HISS gives a substitutional Si at the Ga dangling-bond site (three N neighbours) near the interface between Si3N4 and the polar faces of Al0.25Ga0.75N (0.6 Å into Al0.25Ga0.75N from its metal-face (0001) plane, which forms interface 1 with Si3N4) (remark: one site in one model; the defect moves or rebonds away from this site; a hybrid's energy for a metal is a doubtful reference; not checked against measurements) a passivation reaction energy (negative if exothermic) exchanging atoms with Si and α-Ga (Fermi level at mid-gap of Al0.25Ga0.75N) of -0.47 eV.